First-principles data

r²SCAN+rVV10 predicts that a (010) slab of cerium cobalt carbide CeCoC2 [Cc] (10.4 Å film) has a work function of 3.07 eV.
TM predicts that a (010) slab of PSc3Te [P21/m] (5.8 Å film) has a work function of 3.37 eV.